crystal & space group & case & method & remark & result \\
\hline
BeHg$_{2}$Te$_{3}$ & No. 36 & N interstitial defect & r2SCAN+rVV10 & - & effective volume of one added nitrogen atom 10.1 Å3; M$_{tot}$(host cell + one N atom) − M$_{tot}$(host cell) 0.00 μ_B \\
AlZn$_{2}$AgO$_{4}$ & No. 121 & - & r²SCAN & - & elastic shear modulus 33 GPa; modulus of elasticity 92 GPa \\
SnHgRb$_{2}$Te$_{4}$ & No. 121 & - & HSE & - & theoretical energy gap 1.24 eV \\
NiFe$_{8}$ & No. 12 & - & r²SCAN & - & bulk modulus K 186 GPa \\
ordered ZnTe$_{0.5}$S$_{0.5}$ & No. 8 & - & r²SCAN & - & bulk modulus K 61 GPa \\
NdRh3Sb2 & C2/m & (11-3) surface & r²SCAN & - & work function Φ 4.25 eV \\
GaEu$_{2}$Ca & No. 123 & - & r2SCAN+rVV10 & - & bulk modulus K 25 GPa \\
GaNaTe2 & I4/mcm, no. 140 & start: r²SCAN & G0W0 from r2SCAN & - & min. E$_{g}$^dir (G0W0, r2SCAN start) 1.45 eV; r2SCAN-based G0W0 direct–fundamental gap difference 0.20 eV \\
PtPbTe & No. 198 & - & r²SCAN & - & volume 24.8 Å3/atom \\
AlZr4N3 & P63/mmc & - & GGA-PBEsol & - & mass density 6.47 g/cc; formation energy with respect to competing phases 4 meV atom⁻¹; Fermi-level density of states 0.23 per eV per atom \\
half-Heusler SnPtTi & No. 216 & - & r2SCAN+rVV10 & - & ΔE$_{f}$ -0.93 eV per atom \\
beta-LiAsSe$_{2}$ & - & - & r2SCAN+rVV10 & - & magnetization M 0.00 μ_B/atom \\
MnSrSb$_{2}$ & No. 129 & - & r2SCAN+rVV10 & - & elongation of the equilibrium crystal shape 1; equilibrium morphology flatness 1.07; Wulff-shape surface energy Σγ_hkl A$_{hkl}$/ΣA_hkl 0.67 J m⁻²; formation energy of a 5 nm nanoparticle -0.603 eV per atom; contribution of {001} to the surface area of the equilibrium crystal shape (ECS) 0.0 % \\
Hf$_{3}$ScN$_{4}$ & No. 221 & - & HSE06, intrinsic part, bands filled at 300 K & - & intrinsic spin Hall conductivity calculated with HSE06 17 ħ/e S/cm; unconventional spin Hall conductivity (HSE06, spin polarisation along the spin flow) 0 ħ/e S/cm \\
SnHgTl$_{2}$Se$_{4}$ & No. 121 & - & derived from a search for surface states (r2SCAN) & may differ on a face or cut of like energy & fraction of the bulk semilocal band gap retained at the surface 100 % \\
cobalt carbodiimide & No. 194 & (21$\bar{3}$0) surface plane & r²SCAN & - & E$_{surf}$ 0.64 J m⁻² \\